Calculated properties

tetragonal (P42/nmc) HfO2 with Lu on 6.25% of the cation sites and compensating vacancies on 1.56% of the O sites, clamped to the polar phase's (111) plane at 0% biaxial strain, in its own lowest orientation, one quasi-random Hf30Lu2O63 cell / r²SCAN+rVV10 (remark: not checked against measurements) / smallest of the three pseudocubic lattice parameters 5.064 Å / intermediate pseudocubic lattice parameter 5.073 Å / largest pseudocubic lattice parameter 5.159 Å